Calculated properties

Task: estimate the PBEsol result for VO3 (R-3m) (remark: doubtful).
Answer: mean atomic volume 12.2 A^3/atom

Task: estimate the r²SCAN result for magnesium carbonate (MgCO3) (P321) (uniaxial strain ε = +2% along [0001]).
Answer: strain energy E_s 1.567 meV/atom and σ (uniaxial, tension positive) 3.034 GPa

Q: What does HSE06 give for ordered Ga0.75Al0.25As0.5Sb0.5 (Pmm2) (biaxial ε_∥ = +1.6%, (100) plane)?
A: The computed E_g^dir is 0.560 eV, the strain energy E_s is 5.519 meV/atom and the mean in-plane stress σ_∥ (positive = tensile) is 2.092 GPa.

Task: estimate the rVV10 result for 3R-NbS2 (R3m) (+0.75% shear strain between [11-20] and [1-100]).
Answer: density of states within about 0.2 eV of the Fermi energy 0.993 states/eV per atom, average Fermi velocity 2.067 10⁵ m/s, strain energy E_s 0.184 meV/atom and shear stress 0.394 GPa